Computed values

the O2 interstitial in amorphous In-Ga oxide with a cation ratio of In:Ga = 2:1 (at the edge of a void, settling at charge 0 as a triplet O2 molecule attached by a 2.62 Å O–In bond, the remaining O having zero metal coordination) was studied in HISS (remark: a learned potential made the glass; not checked against measurements, and a related check on crystals missed; one site in one model), where its effective U parameter (correlation energy) equals 0.40 eV.
N at an interstitial site (N_i) in ZrHfO4 (space group Pc) (polar orthorhombic phase, alternating Hf/Zr (001) layers, charge state -3, O site coordinated by 2 Zr (2.04–2.16 Å) and 1 Hf (2.13 Å)) was studied in DFT (r2SCAN) (remark: such values missed their lab check; metastable, as the same atoms form a lower defect), where its initial-state ΔBE(O 1s) vs. defect-free crystal (single atom at r = 1.2 Å from defect center) equals -1.22 eV, its initial-state O 1s core-level binding-energy shift relative to the perfect crystal (single atom 2.8 Å from the defect center, lower value of the 2 inequivalent sites at that distance) equals -0.46 eV, its initial-state O 1s core-level binding energy shift relative to the pristine crystal for an atom 2.8 Å from the defect center (higher value of 2 inequivalent site types at that distance) equals -0.37 eV, its initial-state ΔBE(O 1s) vs. defect-free crystal (single atom at r = 2.9 Å from defect center) equals -0.49 eV, its initial-state O 1s core-level binding-energy shift relative to the perfect crystal (single atom 3.1 Å from the defect center, lower value of the 2 inequivalent sites at that distance) equals -0.67 eV and its initial-state O 1s core-level binding energy shift relative to the pristine crystal for an atom 3.1 Å from the defect center (higher value of 2 inequivalent site types at that distance) equals -0.54 eV.